Calculated properties

## IrGe<sub>4</sub> (No. 152), geometry optimized at the r²SCAN level
GGA-PBEsol results
Fermi velocity averaged over the Fermi surface: 3.45 ×10⁵ m/s

## orthorhombic ZrO<sub>2</sub> (Pca21, No. 29) with 12.5% of its cations replaced by Y, one (001) cation plane being filled before the adjacent one is started, and 3.12% of its O sites left vacant to balance the charge, supercell of Zr<sub>28</sub>Y<sub>4</sub>O<sub>62</sub>, σ<sub>ij</sub> = 0 for all components
r2SCAN+rVV10 results
remark: the polar phase is strongly distorted
mean net Bader charge of Y: 2.25 e
mean net Bader charge of Zr: 2.69 e
mean net Bader charge of O: -1.36 e

## amorphous In<sub>2</sub>O<sub>3</sub>, O atom (bonded to 4 In; 3.82 Å from the defect) at an O vacancy (charge 0; the missing O was bonded to 4 In; nearest metals In at 2.0 Å, In at 2.0 Å, In at 2.4 Å, In at 2.7 Å and In at 4.0 Å)
r²SCAN results
remark: not checked against measurements; a learned potential made the glass; it may ionize in a larger cell; with the core hole its sign may differ
initial-state contribution to the O 1s binding energy shift from the average over O atoms in the defect-free film: -0.04 eV
initial-state ΔBE(O 1s) vs. the same atom without the defect: -0.07 eV

## conversion of adsorbed CH<sub>3</sub>N(CH<sub>3</sub>)CHO and adsorbed oxygen into adsorbed CH<sub>3</sub>N(CH<sub>3</sub>)CO and adsorbed OH on Cu(111)
optB88-vdW//rev-vdW-DF2 results
remark: the same calculation in rev-vdW-DF2 missed its lab check
barrier height from the separately adsorbed reactants: 0.80 eV

## amorphous In-Zn oxide (In:Zn = 1:1), O atom (of a hydroxyl; neighbours Zn at 2.02 Å (which has 4 O), In at 2.19 Å (6 O); H at 0.993 Å; 0.99 Å from the defect) at interstitial H (charge -1; as a hydroxyl; nearest metals Zn at 2.5 Å, Zn at 2.5 Å, Zn at 2.6 Å, In at 2.6 Å and In at 2.6 Å)
r²SCAN results
remark: such values missed their lab check; a learned potential made the glass; metals trap two of the electrons, and in HSE06 such forms are almost never as stable as charge +1
electric quadrupole coupling constant C_Q of the O-17 nucleus: -5.62 MHz
asymmetry parameter η of the electric field gradient tensor: 0.53

## [TaO(C<sub>2</sub>H<sub>4</sub>NO<sub>2</sub>)(OH)<sub>2</sub>(H<sub>2</sub>O)] = [TaO(C<sub>2</sub>H<sub>4</sub>NO<sub>2</sub>)(OH)<sub>3</sub>]⁻ + H⁺ in aqueous solution, ligand, in any protonation state: glycinate
PBE0-D3(BJ)/SMD//B3LYP-D4 with no outer waters and a literature proton hydration energy results
remark: the same calculation in ωB97M-V/SMD missed its lab check; the method's mean absolute error on like measurements is 4.1 log units
pKa (25 °C): 7.2

## isolated P⁰–Mn⁰ atom pair, lowest electronic state found, relative to the separated-atom limit
scalar-relativistic CCSD(T) results
remark: not checked against measurements
interaction potential at an internuclear distance of 0.2 Å: 7228.3 eV
interaction potential at an internuclear distance of 0.25 Å: 4630.5 eV
interaction potential at an internuclear distance of 0.3 Å: 3037.7 eV
interaction potential at an internuclear distance of 0.35 Å: 2056.9 eV
interaction potential at an internuclear distance of 0.4 Å: 1445.6 eV
interaction potential at an internuclear distance of 0.45 Å: 1046.9 eV

## gaseous As(tBu)Cl2⁻, doublet, anion of: (tert-butyl)dichloroarsine
ωB97X-D3(BJ) results
net atomic charge of arsenic in the Hirshfeld scheme: 0.11 e
Hirshfeld charge q(tBu): -0.28 e
Hirshfeld net atomic charge on each chlorine: -0.41 e
Hirshfeld spin population ρ<sub>spin</sub>(As): 0.74
Hirshfeld spin population on the tert-butyl ligand: 0.08
Hirshfeld spin population ρ<sub>spin</sub> of each Cl: 0.09

## gas-phase reaction Si(CH3)3(N(CH3)2) + SiCl(OSiH3)3 → SiCl(CH3)3 + Si(OSiH3)3(N(CH3)2), second reactant: a molecular model of a chloride; surface modeled: silica
ωB97X-D3(BJ) results
interatomic distance R(Si-Cl) of the newly created bond in the first product: 2.08 angstrom
Mayer bond order of the new Si-Cl bond in the first product: 1.09
Hirshfeld charge q(Si) in the first product: 0.39 e
interatomic distance R(Si-N) of the newly created bond in the second product: 1.69 angstrom
Mayer bond order of the new Si-N bond in the second product: 1.21
Hirshfeld (stockholder) charge on the reaction-centre Si of the second product: 0.57 e

## fluorinated α-Al<sub>2</sub>O<sub>3</sub> (0001) surface with an F coverage of 15.3 nm⁻², reaction Al(OH)3* → Al vacancy + Al(OH)3(g) at a top Al atom (originally bonded to 3 O and 3 F), 1.37 nm² supercell
r2SCAN+rVV10 results
remark: not checked against measurements
energy cost of releasing the etch product from the surface into the gas phase: 5.35 eV

## the reaction Ni(iPr-dad)2* → Ni(iPr-dad)* + iPr-dad* on Ni/Si-terminated NiSi(111), iPr-dad: 1,4-diisopropyl-1,4-diazabutadiene
RPBE//rev-vdW-DF2 results
remark: the path may rise further; only an estimate, as no saddle converged; the reactant is unbound in this method, so this means little
barrier height from the adsorbed reactant to the transition state: 0.34 eV

## amorphous InGaZnO_x (In/Ga/Zn molar ratio 1/2/1), O atom (neighbours Ga at 1.83 Å (which has 4 O), Ga at 1.85 Å (3 O), Zn at 2.04 Å (4 O); 2.93 Å from the defect) at an O vacancy (charge +1; the missing O was bonded to 1 In and 2 Ga; nearest metals Ga at 1.8 Å, Ga at 2.3 Å, In at 3.3 Å, In at 3.3 Å and Ga at 3.5 Å)
HSE06 on r2SCAN geometries results
remark: not checked against measurements; a learned potential made the glass; this form is never the stable one in HSE06
isotropic ¹⁷O hyperfine constant a<sub>iso</sub>: -42.5 MHz
¹⁷O hyperfine coupling A<sub>xx</sub> (smallest-magnitude principal value): -32.0 MHz
principal ¹⁷O hyperfine coupling constant of intermediate magnitude: -32.6 MHz
largest-magnitude principal value of the ¹⁷O hyperfine tensor: -62.9 MHz

## Mo(110) slab with a p(2×1) array of O adatoms in threefold-coordinated hollows (½ monolayer), surface Mo atom (bonded to 10 Mo, and to O of the adsorbate; 1.2 Å below the adsorbate-free surface's top heavy atom) beside reacted Si(OEt)4 (split into C6H15O3Si (on Mo and O) and C2H5O (on Mo)), coverage 0.89 × 10¹⁴ cm⁻²
r2SCAN+rVV10 results
remark: other products may be lower
shortest Mo-Mo bond distance: 2.52 angstrom
longest Mo-Mo bond distance: 3.24 angstrom
Mo(surface)-O(adsorbate) bond distance: 2.35 angstrom

## antipolar orthorhombic (Pbca) HfO2 with Sn on 25% of the cation sites, stress-free, one quasi-random Hf24Sn8O64 cell
r²SCAN results
remark: not checked against measurements
minimum pseudocubic lattice parameter: 5.006 angstrom
intermediate pseudocubic lattice parameter: 5.064 angstrom
longest pseudocubic lattice parameter: 5.219 angstrom

## appearance of Cl⁺ from gaseous NbFCl under electron impact (co-products: NbF + 2 e⁻)
ωB97M-V//ωB97X-D3(BJ) results
remark: not checked against measurements
thermochemical threshold at 0 K: 18.08 eV

## rhodium (No. 225), free-standing 1.14 nm thick (100) film, 6 atomic layers thick, top surface covered by an ordered nitrogen overlayer at 6.9 atoms nm⁻², T = 300 K, current ∥ [001]
r²SCAN results
remark: not checked against measurements
conductance per unit width in the ballistic limit: 22.8 G₀/nm
ballistic conductance per unit cross-sectional area: 1.55 ×10¹⁵ S/m²
(G<sub>bal</sub>/A)/(G<sub>bal</sub>/A)_bulk: 0.652
conductivity relative to bulk at the same constant relaxation time: 0.379
ballistic conductance normalized to the clean-film value in the same crystallographic direction: 0.822